crystal & symmetry & system & functional & remark & isotropic HFCC of ²⁹Si [MHz] & axial component b of the ²⁹Si hyperfine tensor (A∥ = a + 2b) [MHz] \\
\hline
4H-SiC & P63mc & S on C's site next to a vacancy of Si, 4H polytype, charge 0, spin 1, on the hexagonal site of C and the hexagonal site of Si, about Cs symmetry, nucleus: Si with 4 C at 1.83 to 1.91 Å, 1.83 Å from the atom with the most spin, mean of 2 alike, the higher in isotropic coupling's size of 2 such & PBEsol on HSE06 geometries & the isotropic part lacks core polarization & 9.51 & -0.44 \\
diamond cubic Si & - & complex formed by a substitutional Au dopant and a Fe interstitial defect, charge +1, spin 1, about Cs symmetry, nucleus: Si with 4 Si at 2.34 to 2.40 Å and 1 Fe at 2.57 Å, 2.57 Å from the atom with the most spin & HSE06 & may be spin-contaminated; the isotropic part lacks core polarization & -12.6 & 1.32 \\